First-principles data

| crystal | space group | method | K0 [GPa] | experiment |
|---|---|---|---|---|
| Ti7MoN8 | Fm-3m, no. 225 | r2SCAN | 305 | - |
| Sc2Hf7N10 | C2/m | r2SCAN | 235 | - |
| KZr4N5 | R-3m, no. 166 | r2SCAN | 171 | - |
| Sc4Pt7Si2 | Pbam, no. 55 | r2SCAN | 178 | - |
| Na3CdOF3 | P4/mmm, no. 123 | r²SCAN+rVV10 | 79 | - |
| Pt6Al3Ge2Si | P21 | r2SCAN | 166 | - |
| Cs2Cu2SnO4 | C2/c | r2SCAN | 21 | - |
| Ba2BiI | C2/c, no. 15 | r²SCAN+rVV10 | 24 | - |
| Mn2FeN3 | P-3m1, no. 164 | r2SCAN | 180 | - |
| Th5InAs4 | Cmcm, no. 63 | r2SCAN | 98 | - |
| Ti2RuCu2 | I4/mmm, no. 139 | r2SCAN | 186 | - |
| Ga6ThTe8 | P6_3/mmc, no. 194 | r²SCAN+D4 | 23 | - |
| LiAu14Zn10In3 | P6_3/mmc, no. 194 | r2SCAN | 113 | - |
| Mg2CdTe3 | Cmc21 | r²SCAN+rVV10 | 40 | - |
| Sr4MnO6 | R-3c, no. 167 | PBEsol | 103 | - |
| cadmium telluride | P6_422, no. 181 | r²SCAN+rVV10 | 48 | CdTe (4-coordinated): bulk modulus 42 GPa |
| Ag4Ru4O13 | P2/c | r2SCAN | 147 | - |
| RhGeTe | Pbca, no. 61 | r2SCAN | 119 | - |
| FeNiSi4 | I4_1/amd, no. 141 | r2SCAN | 188 | - |
| Ba2Nb7O6N4 | I4/mmm | r2SCAN | 183 | - |
| Ni3Cd2Sn | P6/mmm | r2SCAN | 116 | - |
| Ba38LaMoBi16O16 | I4/mmm, no. 139 | r²SCAN+rVV10 | 40 | - |
| Sc3BiAs | Pnma, no. 62 | r2SCAN | 78 | - |
| CsAuTlIn3 | Cmcm, no. 63 | r²SCAN+rVV10 | 34 | - |